Calculations on F at the C position in 4H-silicon carbide (space group P6_3mc, no. 186) (4H polytype, charge -1, Cs symmetry, atom: the defect's F, with 1 Si as neighbours) with PBEsol at r2SCAN's lattice yield an Einstein frequency along the stiffest axis (all other atoms fixed) of 541 cm⁻¹.
Calculations on the ligand transfer F* + Hacac → acac* + HF, which hands acac to a top Si atom (originally bonded to 3 O and 1 F) on α-cristobalite SiO2(101) with an F coverage of 4.9 nm⁻² (cell area 1.63 nm²) with ωB97M-V//r2SCAN+rVV10 with a CCSD(T) cluster correction (remark: not checked against measurements) yield an initial-state adsorption energy E_ads (negative values indicate binding) of -0.56 eV and an E(adsorbed products) − E(separated reactants) of 0.26 eV.